Calculated properties

| Compound | Space group | System | Functional | Electron affinity χ [eV] | observed |
|---|---|---|---|---|---|
| orthorhombic SrTiO₃ (strontium titanate) | Imma, #74 | (011) slab, SrO₂ termination above Ti, from the bulk band edges | HSE06 | 2.3 | SrTiO3 (Pm-3m): electron affinity = 3.9 eV |